Task: estimate the DFT-r2SCAN result for a regular Si atom (as a self-trapping site) near the interface of HfO2/nitrided SiO2 on Si(001) (2.9 Å into the amorphous SiO2 from interface 3, the second interface of SiO2 with HfO2, at a site bonded to 4 O, Fermi level at the VBM of Si) (remark: one site in one model; not checked against measurements).
Answer: formation energy of the 0 charge state from the as-built neutral site 0.00 eV